Simulation summary

When a Ga dangling bond with N_3 back-bonding and an added H, near the Si$_{3}$N$_{4}$/GaN interface on the polar faces (d = 0.6 Å into GaN, interface 1: Ga-polar GaN(0001)/Si$_{3}$N$_{4}$) is calculated with hybrid DFT (HSE06) (remark: one site in one model), the net spin magnetic moment in charge state 0 is 0.00 μB.
We ran hybrid DFT (HSE06) on H interstitial defect in the vicinity of the orthorhombic HfO$_{2}$(100)/a-SiO$_{2}$ interface (4.0 Å on the HfO$_{2}$ (orthorhombic) side of interface 2, bonded to 1 oxygen at charge +1 but to 3 hafnium at charge -2) (remark: one site in one model; the H stays a proton, with its electrons on the stack's own atoms) and found that its net spin magnetic moment in charge state 0 is 1 μB, its nearest-neighbor distance of the H atom, to O, charge state 0 is 0.968 angstrom, its IAO charge of the H atom, charge state 0 is 0.35 e and its largest Hirshfeld atomic magnetic moment, on Hf, in charge state 0 is 0.33 μB.